Simulation summary

transition-state theory on r2SCAN on r2SCAN+rVV10 geometries run on a-Y₂O₃, one He atom (remark: not checked against measurements; a learned potential made the glass; uncertain by an order of magnitude or more; a real film may be far more permeable; in some cells counted from a lower form of the glass) finished: log10 of the permeability coefficient in mol/(m·s·Pa) at infinite dilution and 25 °C, median over 5 simulation cells = -39.1, log10 of the permeability coefficient in mol/(m·s·Pa) at infinite dilution and 200 °C, median over 5 simulation cells = -29.7, log10 of the permeability coefficient in mol/(m·s·Pa) at infinite dilution and 400 °C, median over 5 simulation cells = -24.9
transition-state theory on r2SCAN+rVV10 run on amorphous GeS2, one Ne atom, at one cell's bottleneck, centred 2.69 Å from the nearest atom of the undisturbed glass, closest contact Ne to S 2.78 Å (remark: not checked against measurements; a learned potential made the glass; the top is approximate, as no saddle converged; uncertain by an order of magnitude or more; a real film may be far more permeable) finished: log10 of that cell's dilute-gas permeability in mol/(m s Pa) at 25 °C = -16.2, log10 of that cell's dilute-gas permeability in mol/(m s Pa) at 200 °C = -15.2, log10 of that cell's dilute-gas permeability in mol/(m s Pa) at 400 °C = -14.7
transition-state theory on PBE0-D3(BJ) on r2SCAN+rVV10 geometries run on a-MgAl₂O₄, one triplet O2 molecule (remark: not checked against measurements; a learned potential made the glass; the search can miss sites where the gas takes an electron or reacts; for the intact gas, which may also react with the glass; uncertain by an order of magnitude or more; a real film may be far more permeable; in some cells the gas is partly an ion, which semilocal DFT favours, or some of the gas's spin passes to the glass, or one of the path's saddles is unconfirmed, so the barrier may be too low, or a lower path may be missing, or what the saddle joins is unconfirmed, or another electronic state may be lower, or the top is approximate, as no saddle converged, or the gas reacts beyond the saddle, or the barrier is only a lower bound for its path) finished: log10 of the permeability coefficient in mol/(m·s·Pa) at infinite dilution and 25 °C, median over 5 simulation cells = -77.8, log10 of the permeability coefficient in mol/(m·s·Pa) at infinite dilution and 200 °C, median over 5 simulation cells = -54.8, log10 of the permeability coefficient in mol/(m·s·Pa) at infinite dilution and 400 °C, median over 5 simulation cells = -43.1
transition-state theory on r2SCAN+rVV10 run on amorphous La2Si2O7, one N2 molecule, at one cell's bottleneck, in a ring of 4 La, 1 Si and 5 O atoms, centred 0.95 Å from the nearest atom of the undisturbed glass, closest contact N to O 2.40 Å (remark: not checked against measurements; a learned potential made the glass; bonds of the glass change; a lower path may be missing; uncertain by an order of magnitude or more; a real film may be far more permeable) finished: log10 of that cell's dilute-gas permeability in mol/(m s Pa) at 25 °C = -56.2, log10 of that cell's dilute-gas permeability in mol/(m s Pa) at 200 °C = -41.2, log10 of that cell's dilute-gas permeability in mol/(m s Pa) at 400 °C = -33.6, log10 of that cell's dilute-gas permeability in mol/(m s Pa) at 900 °C = -25.7
transition-state theory on r2SCAN+rVV10 run on a-GeO₂, one H2O molecule, at one cell's bottleneck, in a ring of 9 Ge and 9 O atoms, centred 2.26 Å from the nearest atom of the undisturbed glass, closest contact H to O 1.86 Å (remark: not checked against measurements; a learned potential made the glass; a lower path may be missing; uncertain by an order of magnitude or more; a real film may be far more permeable) finished: log10 of that cell's dilute-gas permeability in mol/(m s Pa) at 200 °C = -14.1, log10 of that cell's dilute-gas permeability in mol/(m s Pa) at 400 °C = -14.4
transition-state theory on r2SCAN on r2SCAN+rVV10 geometries run on BSG oxide with a 4:15 B-to-Si atomic ratio (simulation cell Si₃₀B₈O₇₂), one HF molecule (remark: not checked against measurements; the glass is a bond-switching model; may hold only below about 10^3 Pa; uncertain by an order of magnitude or more; a real film may be far more permeable; in some cells one of the path's saddles is unconfirmed, so the barrier may be too low) finished: log10 of the permeability coefficient in mol/(m·s·Pa) at infinite dilution and 25 °C, median over 5 simulation cells = -18.1
transition-state theory on r2SCAN on r2SCAN+rVV10 geometries run on a-SnO₂, one triplet O2 molecule (remark: not checked against measurements; a learned potential made the glass; the search can miss sites where the gas takes an electron or reacts; uncertain by an order of magnitude or more; a real film may be far more permeable; in some cells the gas is partly an ion, which semilocal DFT favours, or some of the gas's spin passes to the glass, or a lower path may be missing, or what the saddle joins is unconfirmed, or the barrier is only a lower bound for its path, or the top is approximate, as no saddle converged, or one of the path's saddles is unconfirmed, so the barrier may be too low) finished: log10 of the permeability coefficient in mol/(m·s·Pa) at infinite dilution and 25 °C, median over 5 simulation cells = -85.3, log10 of the permeability coefficient in mol/(m·s·Pa) at infinite dilution and 200 °C, median over 5 simulation cells = -59.7, log10 of the permeability coefficient in mol/(m·s·Pa) at infinite dilution and 400 °C, median over 5 simulation cells = -46.7
transition-state theory on PBE0-D3(BJ) on r2SCAN+rVV10 geometries run on a-LaAlO₃, one He atom (remark: not checked against measurements; a learned potential made the glass; uncertain by an order of magnitude or more; a real film may be far more permeable; in some cells the top is approximate, as no saddle converged) finished: log10 of the permeability coefficient in mol/(m·s·Pa) at infinite dilution and 25 °C, median over 5 simulation cells = -33.9, log10 of the permeability coefficient in mol/(m·s·Pa) at infinite dilution and 200 °C, median over 5 simulation cells = -26.3, log10 of the permeability coefficient in mol/(m·s·Pa) at infinite dilution and 400 °C, median over 5 simulation cells = -22.5